DFT results

[r2SCAN] Ti2ZnO (Cmcm), (001)-oriented surface, 4.1 Å thick film: average nearest-neighbor distance = 2.204 Å, extent of the slab's atomic coordinates along the surface normal = 2.561 Å, minimum distance between any two atoms = 2.083 Å
[PET-MAD-S 1.6 (machine-learned potential)] BaGaSbF (P4/nmm), neutral N in an interstitial position, 32-atom simulation cell, with respect to the elemental phases: energy of formation = 0.50 eV
[r2SCAN+rVV10] Cd2Zn4S3Te3 (P3m1), substitutional Sb impurity at the Cd site (next to 3 S and 1 Te), 1 out of 8: total spin moment per cell = 1 μB, maximum local spin moment = 0.330 μB
[PBEsol] InCrS3, substitutional Cl impurity at the S site (next to 1 Cr and 2 In) in a sheet, 1 out of 12 (remark: doubtful): ionization potential (IP) = 5.09 eV
[BEEF-vdW] UAs2 (P4/nmm), (100)-oriented surface, 9.8 Å thick film: magnetic moment = 0.54 μB/atom
[LDA] ZrNb2CN2 (P-3m1), (10-10)-oriented surface, 10.9 Å thick film (remark: doubtful: it includes the strain energy of another functional's geometry): surface energy per unit area = 2.74 J/m2
[r2SCAN] SrTa4O11 (P6_322), substitutional Cd impurity at the Ta site (site 2 of 2), 1 out of 8: substitutional energy = 12.03 eV
[PBEsol] θ-Al2Cu (I4/mcm), neutral Cu vacancy, supercell of 24 atoms, under aluminum-rich conditions: energy of formation = 0.61 eV
[PBEsol+DMFT] Fe2Si (P-3m1), (11-20)-oriented surface, 5.8 Å thick film: largest long-lived d-shell local moment in the paramagnetic state = 2.214 μB, maximum equal-time d-shell moment = 2.542 μB
[MACE-MPA-0 (machine-learned potential)] ScPt2Zn (I4/mmm), neutral Pt antisite on the Sc site, 32-atom simulation cell, with respect to the elemental phases: energy of formation = 2.13 eV
[HSE06] ZrSnTeS3, sheet: calculated E_gap (HOMO-LUMO) = 0.000 eV
[rev-vdW-DF2] Cu3AgAu4O8 (Pm): ΔH_f = -0.28 eV atom⁻¹
[r2SCAN] La6BiSb3Te2 (P-1), substitutional Y impurity at the La site (next to 1 Bi, 3 Sb and 2 Te), 1 out of 18: D(E) averaged from about 0.4 eV below to about 0.4 eV above E_F = 0.376 states/eV per atom
[AM05] CaHfCu4Al2 (P-6m2), substitutional Ti impurity at the Hf site, 1 out of 4: D(E) averaged from about 0.4 eV below to about 0.4 eV above E_F = 0.460 states/eV per atom
[r2SCAN+D3(BJ)] Ba2OsHO6 (Cm), substitutional Rb impurity at the Ba site, 1 out of 10 (remark: not the ground state): total spin moment per cell = 4 μB, maximum local spin moment = 0.410 μB
[PET-MAD-S 1.6 (machine-learned potential)] RhZn8 (I4/mmm) (remark: doubtful: it relaxed to a cell whose proportions differ from the given one's by over 8%): C44 = 48.49 GPa, isotropic Poisson ratio (VRH) = 0.391
[HSE06] Sr2AgGa (Amm2), (010)-oriented surface, 4.5 Å thick film: calculated band-gap energy = 0.00 eV
[r2SCAN] MgY3Sc3Se8 (R-3m), neutral Y vacancy, 30-atom host supercell: mean outward NN displacement Δr around the defect = 0.004 Å, maximum host-atom displacement Δr_max = 0.081 Å
[HSE06] Zr2AlSi2, (100) film, about 8 Å thick (on the ordered crystal's own axes): WF = 4.25 eV
[PBEsol] Ba2In6Sn (P-3m1), (11-20) surface, 13.5 Å film: WF = 3.75 eV
[HISS] FePd4Co2Pt2 (C2/m): D(E) averaged from about 0.4 eV below to about 0.4 eV above E_F = 0.303 states/eV per atom, spin polarization near the Fermi level = -35.33 %, maximum local spin moment = 3.495 μB
[HSE06] YNiZn11 (P-1), neutral Zn vacancy (next to 10 Zn), 26-atom simulation cell, with respect to the elemental phases (remark: doubtful: it includes the strain energy of another functional's geometry): energy of formation = 0.72 eV
[r2SCAN] MgMnIn4Se8 (R3m), Bi substituting for Se (next to 3 In and 1 Mg), 1 in 16 (remark: not the ground state): unit cell dimension a = 8.037 Å, lattice constant c = 19.83 Å, average distance from the dopant site to its 4 nearest neighbors = 2.937 Å, change in cell volume per atom = 2.122 %
[HSE06] Y5ScN6 (C2/m): unit cell dimension a = 5.904 Å, unit-cell edge length b = 10.23 Å, lattice constant c = 5.901 Å, mass density = 5.670 g/cc, average nearest-neighbor distance = 2.377 Å, conventional unit cell angle β = 109.5 degrees